compound & space group & system & method & remark & surface energy per unit area [J m-2] \\
\hline
vacancy-ordered double perovskite Rb$_{2}$HfCl$_{6}$(111) surface & - & 17.5 Å film & DFT (r2SCAN) & - & 0.08 \\
AgCo$_{2}$NiF$_{8}$(010) surface & #65 & 10.2 Å film & DFT (PBEsol) & not the ground state & 0.26 \\
SrCaCu$_{2}$P$_{2}$(11$\bar{2}$0) surface & #164 & 8.0 Å film & N12 & doubtful: it includes the strain energy of another functional's geometry & 0.97 \\
Fe$_{3}$Pt(0001) surface & #166 & 5.2 Å film & DFT (PBEsol) & - & 2.44 \\
Mo$_{3}$IrPt$_{2}$(001) surface & #10 & 13.3 Å film & DFT-LDA & doubtful: it includes the strain energy of another functional's geometry & 2.96 \\
Hf3IrAl3Si2 & P-62m & (10-10) surface, 11.3 Å film & optB88-vdW & doubtful: it includes the strain energy of another functional's geometry & 1.53 \\
Ta$_{2}$C(10$\bar{1}$0) surface & #162 & 17.1 Å film & hybrid DFT (HSE06) & doubtful: it includes the strain energy of another functional's geometry & 3.61 \\
ZnMoF$_{6}$(11$\bar{2}$0) surface & #148 & 13.0 Å film & HSE12s & doubtful: it includes the strain energy of another functional's geometry & 0.60 \\
PdAuIn$_{4}$(101) surface & #123 & 3.7 Å film & HISS & doubtful: it includes the strain energy of another functional's geometry & 0.69 \\
Li$_{2}$SiO$_{3}$(110) surface & #36 & 4.7 Å film & DFT (PBEsol) & - & 0.99 \\
Al$_{2}$Si$_{2}$O$_{7}$(010) surface & #12 & 8.1 Å film & DFT (PBEsol) & - & 1.33 \\
ScRhPtZn(110) surface & #216 & 8.8 Å film & DFT-LDA & doubtful: it includes the strain energy of another functional's geometry & 1.83 \\
Ta$_{4}$Nb$_{2}$C$_{5}$(110) surface & #12 & 9.0 Å film & DFT (r2SCAN) & - & 2.98 \\
RhPt(110) surface & #141 & 6.8 Å film & rev-vdW-DF2 & doubtful: it includes the strain energy of another functional's geometry & 2.57 \\
Ca$_{2}$PtAu(110) surface & #123 & 12.4 Å film & MACE-MPA-0 (machine-learned potential) & - & 0.61 \\
Ti$_{4}$WRu$_{3}$(110) surface & #123 & 4.3 Å film & DFT (r2SCAN) & - & 2.55 \\